RPA@r²SCAN gives intermetallic Ti3NbNi4 [I4mm, #107] a ΔH_mix relative to TiNi (P4/nmm) and NbNi (P4/nmm) of -22.09 meV/atom.